{"formula": "Sm3MnAlS7", "sg": "P6_3", "xc": "DFT (r2SCAN)", "Sm 5d orbital occupancy per atom": 1.8, "Mn 3d orbital occupancy per atom": 5.3, "centroid of the occupied Mn 3d PDOS (E_VBM = 0) [eV]": -2.71, "Al 3p orbital occupancy per atom": 1.6, "S 3p orbital occupancy per atom": 4.8, "centroid of the occupied S 3p PDOS (E_VBM = 0) [eV]": -2.76}
{"formula": "Hf2Ti4Au3C3", "sg": "C2/c", "xc": "DFT (r2SCAN)", "C 2p orbital occupancy per atom": 3.4, "occupied C 2p band centre relative to E_F [eV]": -3.45}